First-principles data

GeSi3 (Cmcm)
functional: PET-OMAD-S (machine-learned potential)
Debye temperature derived from elastic moduli: 469.7 K

trigonal ordered Hf<sub>0.5</sub>Zr<sub>0.5</sub>Se<sub>1.5</sub>Te<sub>0.5</sub> (P3m1)
functional: DFT-LDA
V/N: 24 Å^3/atom

CaLa2Ru (R-3m)
functional: HSE06 hybrid DFT
bulk modulus B<sub>0</sub>: 25 GPa

rutile O<sub>2</sub>Sn, +3.6% biaxial strain in the (110) plane
functional: DFT (PBEsol)
lowest optical phonon frequency at Γ (imaginary shown as negative): 127.4 cm^-1
directionally averaged lattice thermal conductivity κ<sub>L</sub> at 300 K: 21.80 W m-1 K-1
phonon thermal conductivity κ<sub>ph</sub> in the plane normal to c at 300 K: 19.29 W m-1 K-1
lattice thermal conductivity parallel to c (300 K): 26.82 W m-1 K-1
Tr(κ<sub>L</sub>)/3 at 300 K with zero isotopic mass variance: 22.52 W m-1 K-1
experimental value: unstrained O2Sn (P42/mnm): thermal conductivity 30.4 W/(m K) (328 K); unstrained O2Sn (rutile, P42/mnm): thermal conductivity 55 W/(m K) (in the basal plane); unstrained O2Sn (tetragonal, P42/mnm): thermal conductivity 51.4 W/(m K) (single crystal, along c, 298 K, laser flash)

monoclinic Cd<sub>4</sub>S<sub>3</sub>SeTe<sub>2</sub>Zn<sub>2</sub> (C2), -4.5% biaxial strain in the (001) plane, other dimensions held
functional: MACE-MPA-0 (machine-learned potential)
lowest optical phonon frequency at Γ (imaginary shown as negative): 13.19 cm^-1

orthorhombic MgSSe<sub>2</sub>Zn<sub>2</sub> (Imm2)
functional: PBE0
calculated bandgap energy: 3.5 eV

Tl2GeSeTe (P21/m)
functional: DFT (PBEsol)
lowest optical phonon frequency at Γ (imaginary shown as negative): 20.63 cm^-1

Cs2AgCl (P4/mmm)
functional: DFT (PBEsol)
total (electronic + ionic) dielectric constant: 10

tetragonal MnTa<sub>3</sub> (P4/mmm)
functional: r2SCAN meta-GGA
calculated bandgap energy: 0.0 eV

tetragonal MoPdZn<sub>2</sub> (P4/mmm), on the lattice of NbPdZn2
functional: WC
calculated bandgap energy: 0.0 eV

monoclinic HfO<sub>4</sub>ScTi<sub>2</sub> (P2/m)
functional: DFT (PBEsol)
remark: without LO-TO splitting
highest optical phonon frequency at Γ: 483 cm^-1

BaZrS3 (Pm-3m)
functional: DFT-LDA
remark: without LO-TO splitting
highest optical phonon frequency at Γ: 354 cm^-1